Computed values

crystal, space group, system, functional, remark, result
β-mercury sulfide, -, uniaxial strain ε = -3.6% along [111], r2SCAN-L, -, total energy per atom referenced to zero strain 5.584 meV/atom; uniaxial stress (tension positive) -1.765 GPa
Cu₃GeTe₂, #194, -, rev-vdW-DF2, -, formation enthalpy 0.03 eV/atom
Mg₂ScWO₆, #146, "R3 ordered phase, 25% dissimilar pairs", DFT-PBEsol, -, volume per atom 10.9 Å^3/atom
C₈H₁₀N₂, #14, at p = 6 GPa, evGW@r2SCAN, -, theoretical smallest valence-to-conduction band gap at the same k-point 9.332 eV
AuAgCl₅, #12, -, DFT-PBEsol, -, theoretical energy band gap 0.00 eV
Fe₆TlSn, #123, magnetic moments reversed on every other (100) plane, BEEF-vdW, doubtful: it includes the strain energy of another functional's geometry, energy difference E − E(FM start) 185.5 meV per Fe atom
VFe₅S₈, #6, -, DFT-PBEsol, -, DOS within ~0.4 eV of EF 0.737 states/eV per atom
VPt₄S₃Se₇, #156, -, rev-vdW-DF2, -, volume per atom 20.0 Å^3/atom